## gas-phase dissociative ionization e⁻ + GaMe2(OAc) → GaMe(OAc) + CH3⁺ + 2 e⁻
B2GP-PLYP-D3(BJ)//ωB97X-D3(BJ) results
remark: not checked against measurements
thermodynamic threshold energy at 0 K: 13.07 eV

## 4H-silicon carbide, F–vacancy complex (FC–VSi), 4H polytype, charge +2, spin 3/2, on the hexagonal site of Si and the quasi-cubic site of C, about Cs symmetry, nucleus: Si with 4 C at 1.84 to 1.89 Å, 1.84 Å from the atom with the most spin, mean of 4 alike
DD-PBE0 on HSE06 geometries results
remark: a state with opposed spins is lower; not HSE06's ground state; the isotropic part lacks core polarization
A_iso(²⁹Si): 10.1 MHz
b(²⁹Si) (A∥ = a + 2b): 0.20 MHz

## pristine Co(0001), reaction [C2H5O]* + HfCl4 → Cl* + [C2H5O]HfCl3 at a full inhibitor layer of ethanol (bound by EtOH → C2H5O* + ½ H2; 5.4 per nm²), less one molecule per cell,, 1.47 nm² cell
rev-vdW-DF2//r2SCAN+rVV10 results
remark: not checked against measurements; other bonds change too; the reference layer relaxed to a lower form
ΔE, separated reactants → adsorbed products: -1.58 eV
net reaction energy with reactants and products at infinite separation: -0.89 eV

## cubic BiAuCa (F-43m), r2SCAN structure
r2SCAN with spin–orbit coupling + Boltzmann transport with a constant mean free path results
remark: not checked against measurements; without dispersion, so weakly bound layers or chains may lie too far apart
transverse ordinary magnetoresistance Δρ/ρ_0 (three-axis mean, B × mean free path = 100 T·nm): 3.1 %
transverse ordinary magnetoresistance Δρ/ρ_0 (three-axis mean, B × mean free path = 1000 T·nm): 140 %
orbital contribution to the longitudinal magnetoresistance at Bλ = 100 T nm, averaged over x, y and z: 2.8 %
orbital contribution to the longitudinal magnetoresistance at Bλ = 1000 T nm, averaged over x, y and z: 80 %

## Ir(111) slab with a p(2×2) array of O adatoms in threefold fcc positions (¼ monolayer), surface Ir atom (bonded to 9 Ir, and to O of the adsorbate; 1.2 Å below the adsorbate-free surface's top heavy atom) beside reacted HCHO (split into CHO (on Ir and O) and H (on Ir)), coverage 0.98 per nm²
r2SCAN ΔSCF on r2SCAN+rVV10 geometries results
remark: other products may be lower
Ir 4f7/2 binding energy (referenced to the Fermi level, calibrated to one measured line): 60.61 eV
Ir 4f7/2 relative binding energy (substrate line set to zero): -0.20 eV
Ir 4f7/2 CLS in the initial-state approximation, relative to the substrate peak: -0.24 eV
final-state component of the Ir 4f7/2 CLS (referenced to the substrate line): 0.04 eV

## Cu (Fm-3m), Al-Cl pair (Al on Cu's site and Cl on Cu's site), 108-site supercell, 4.46 Å apart, on lattice sites 4.37 Å apart, sharing 2 host neighbours
PBEsol on rescaled r2SCAN geometries results
remark: the same calculation in r2SCAN missed its lab check on indium's pairs in Cu and Ag
binding energy (positive for attraction): -0.015 eV

## the gas-phase reaction HCHO → HCO + H
CCSD(T)//PBE0-D3(BJ) results
remark: not checked against measurements
molar enthalpy of reaction at 298 K: 368.1 kJ mol⁻¹

## diamond (carbon), substitutional Mg atom (MgC), in its lowest form at each charge
HSE results
acceptor level (0/1−) above E_v: 2.11 eV
dε(0/-1)/dP, referenced to the VBM: 1 meV/GPa
pressure coefficient of the depth of the (0/-1) charge transition level below the conduction band edge: 4 meV/GPa

## sellaite (magnesium fluoride), Sc replacing Mg (ScMg)
r²SCAN results
nearest-neighbor Sc-F distance (charge state +1): 2.02 Å
distance of the Sc atom from the lattice site, charge +1: 0.00 Å
nearest-neighbor Sc-F distance (charge state 0): 2.09 Å
distance of the Sc atom from the lattice site, charge 0: 0.00 Å

## AlN (P63mc), I1 stacking fault on (0001), under 3% compressive strain along the plane's normal, counting the work against that constant stress
PBEsol on r2SCAN geometries results
remark: not checked against measurements
fault energy per unit area: 153 mJ/m²

## indium zinc oxide (amorphous, 1 In per 1 Zn), O atom (neighbours Zn at 1.93 Å (which has 4 O), Zn at 1.97 Å (3 O), In at 2.21 Å (5 O), In at 2.49 Å (5 O); 2.77 Å from the defect) at an O vacancy holding one H (charge -1; as H on metal; the missing O was bonded to 2 In and 1 Zn; nearest metals In at 1.6 Å, In at 1.8 Å, Zn at 2.3 Å, In at 3.2 Å and In at 3.3 Å)
r²SCAN results
remark: such values missed their lab check; a learned potential made the glass; the structure isn't a minimum in HSE06; it may ionize in a larger cell; metals trap two of the electrons, and in HSE06 such forms are almost never as stable as charge +1
oxygen-17 quadrupolar coupling C_Q: 2.73 MHz
quadrupolar asymmetry parameter η_Q: 0.23

## amorphous InGaZnO4, Ga atom (bonded to 4 O; 3.60 Å from the defect) at an O vacancy holding one H (charge -1; as H on metal; the missing O was bonded to 1 Ga and 3 Zn; nearest metals Zn at 1.8 Å, Zn at 1.9 Å, Zn at 2.0 Å, Ga at 3.0 Å and In at 3.3 Å)
HSE06 on r2SCAN geometries results
remark: such values missed their lab check; a learned potential made the glass; it may ionize in a larger cell; metals trap two of the electrons, and in HSE06 such forms are almost never as stable as charge +1
⁷¹Ga quadrupolar coupling constant C_Q: 19.3 MHz

## NiSi(010) slab with one Br atom substituted at the Ni site 3.3 Å below its Ni/Si-terminated surface, axes b < a < c
RPBE on rescaled rev-vdW-DF2 geometries results
remark: the same calculation in rev-vdW-DF2 missed its lab check on pure metals; metastable, as a structure with a displaced host atom lies lower
substitutional defect formation energy E_f (Br source: gaseous HBr − ½ H2, Ni sink: ferromagnetic solid Ni): 5.64 eV

## N on O's site in amorphous In-Zn oxide (In:Zn = 1:5), mean over sites
DD-PBE0 results
remark: a learned potential made the glass; not checked against measurements, and a related check on crystals missed; a single hole may be bound too weakly
donor level (1+/0) below E_c: 0.73 eV
acceptor level (0/1−) below E_c: 1.02 eV
donor level (1+/0) above E_v: 2.04 eV
acceptor level (0/1−) above E_v: 1.75 eV

## pristine W(110), reaction SiMe2(NMe2)2 → C6H17N2Si* + H* (by C-H scission; SiMe2(NMe2)2 = bis(dimethylamino)dimethylsilane), 1.13 nm² cell
r2SCAN+rVV10 results
remark: this method missed its lab check on barriers
energy barrier with respect to the adsorbed state: 0.21 eV
TS energy relative to separated reactants: -1.74 eV

## dissociative electron attachment to gas-phase POBr2 yielding Br⁻ and POBr
PBE0-D3(BJ)//ωB97X-D3(BJ) results
remark: not checked against measurements
thermodynamic threshold energy at 0 K: -1.93 eV

## gas-phase reaction InMe2(NCO) → InMe2 + NCO
CCSD(T)//PBE0-D3(BJ) results
remark: not checked against measurements
reaction enthalpy for bond cleavage at 298 K: 407.3 kJ mol⁻¹

## vacant N site near the interface of Si3N4 on both polar faces of GaN, 6.0 Å into the GaN from interface 2, the N face, (000-1), of GaN against Si3N4, at a site bonded to 4 Ga
HSE results
remark: one site in one model; this method missed its lab check
configuration coordinate displacement ΔQ for the +3/+1 transition: 7.5 amu^½ Å

## model of the native oxide film on cobalt, wurtzite CoO(0001) with bridging OH at a surface density of 5.7 nm⁻², reaction [C5H7O2]* + MoCl5 → Cl* + [C5H7O2]MoCl4* at a full inhibitor layer of acetylacetone (enol) (bound by Hacac + OH* → C5H7O2* + H2O; 2.8 per nm²), less one molecule per cell,, 1.40 nm² cell
rev-vdW-DF2//r2SCAN+rVV10 results
remark: not checked against measurements; in the adsorbed product the ligand only bridges to the surface; its electronic state is in doubt; other bonds change too; this method nearly closes the oxide's gap
ΔE, separated reactants → adsorbed products: -2.94 eV

## reactant complex of the gas-phase protolysis Ir(MeCp)(chd) + HCOOH → Ir(HCOO)(chd) + MeCpH, singlet; MeCpH: 1-methylcyclopentadiene, chd: 1,3-cyclohexadiene
ωB97M-V//ωB97X-D3(BJ) results
remark: not checked against measurements
enthalpy relative to the separated reactants at 298 K: -30.4 kJ mol⁻¹

## cyclo[CCH(O)CH2CH2CCHCH2CH2]* + O* → cyclo[CCH(O)CH2CH2CCHCH2CH]* + OH* on Ru(0001)
r2SCAN+rVV10//rev-vdW-DF2 results
remark: not checked against measurements
reaction energy with each species adsorbed separately: 0.52 eV

## HfO2 (P21/c), baddeleyite structure, axes a < b < c, β = 100°, in tension along [100], other stresses relaxed
r²SCAN results
lateral strain ε_lat parallel to [010] at 11.2% axial extension: -3.2 %
lateral strain ε_lat parallel to [010] at 11.6% axial extension: -3.4 %

## Hf-substituted anatase TiO2 (1 Hf on Ti sites per 16 formula units), stress-free
DFT-LDA results
remark: the same calculation in r2SCAN+rVV10 missed its lab check; these methods wrongly put other TiO2 phases below rutile
total-energy difference (this phase minus rutile): -33.6 meV per formula unit

## neutral Nb atom interacting with a neutral Ta atom in vacuum, lowest electronic state found, head-on collision, by centre-of-mass energy
scalar-relativistic LDA results
remark: not checked against measurements
distance of closest approach at 300 eV: 0.929 Å
distance of closest approach at 1000 eV: 0.701 Å
distance of closest approach at 3000 eV: 0.518 Å

## the reaction CHNH2* → NH2* + CH* on Co/Si-terminated CoSi(100)
RPBE//rev-vdW-DF2 results
remark: not checked against measurements
reaction energy with each species adsorbed separately: -0.33 eV

## (11-21)[1-100] STGB in hcp Ti
r2SCAN + Landauer transport results
remark: this method missed its lab check; a lower structure may exist
areal resistance: 2.25 fΩ m²
mean reflection coefficient for electrons: 57.9 %
G/A (Landauer): 0.2572 ×10¹⁵ S/m²

## HF pathway for Si–O cleavage of the SiO_xN_y model cluster SiF3-OSi(NH2)3 in water, 3 further explicit waters, etchant at 1 mol/L, associative path
r2SCAN-D4/SMD//B3LYP-D4 results
remark: this method missed its lab check
ΔG‡ of TS4 (H transfer) measured from the separated reactants at 25 °C: -22.9 kJ mol⁻¹
ΔG(INT4) vs. separated reactants (adduct, 25 °C): -24.6 kJ mol⁻¹
Gibbs free energy of the fifth transition state (Si–O bond cleavage) relative to the separated reactants at 25 °C: -21.5 kJ mol⁻¹
product-complex free energy at 25 °C, referenced to the free reactants: -42.5 kJ mol⁻¹

## AlN (wurtzite), Sr content 25% and Hf content 25% of cation sites, stress-free, one quasi-random Al24Sr12Hf12N48 cell, single domain
GGA-PBEsol results
remark: the same calculation in r2SCAN+rVV10 missed its lab check
piezoelectric coefficient d33: 27.1 pm/V
piezoelectric coefficient d31: -10.4 pm/V
piezoelectric coefficient d15: -5.3 pm/V
piezoelectric strain coefficient d33,f of a laterally clamped film, along c: 12.13 pm/V

## initially adsorbate-free β-Si3N4(0001) surface in a rearranged configuration, with N atoms replaced at an areal density of 5.3 nm⁻², each by 3 F, 1.50 nm² cell
r2SCAN+rVV10 results
remark: a rebuilt layer, which a real surface needn't reach; from a provisional projection
ICOHP before modification, averaged over the intact back bonds between N and lifted surface Si bound to 3 added F: -9.37 eV
average ICOHP(Si–N) after modification over the back bonds that remain intact for a lifted surface Si bound to 3 added F: -7.96 eV

## gaseous Ta(iPr)F4⁻, doublet, anion of: tetrafluoro(isopropyl)tantalum
ωB97X-D3(BJ) results
lowest Hirshfeld spin population (N_α − N_β) on one F atom: 0.02
maximum Hirshfeld atomic spin population for F: 0.04

## CH3CHNHCH3/Rh(111)
rev-vdW-DF2 results
shortest C–Rh bond length between adsorbate and surface: 2.10 Å
shortest N–Rh bond length between adsorbate and surface: 2.12 Å
d(C–C) in the adsorbate: 1.52 Å
C–N bond length in the adsorbate: 1.48 Å

## gaseous GaCl(NEtMe), name: chloro(ethylmethylamido)gallium
ωB97M-V//ωB97X-D3(BJ) results
Ga 4s character of the orbital vacated on vertical ionization: 36 %
Ga 4p character of the orbital vacated on vertical ionization: 25 %
Cl 3p character of the orbital vacated on vertical ionization: 16 %
N 2p character of the orbital vacated on vertical ionization: 9 %
portion of the vertically ionised orbital falling outside the shells occupied in the free atoms: 7 %
root-mean-square orbital radius r_rms of the electron removed by vertical ionization: 1.9 Å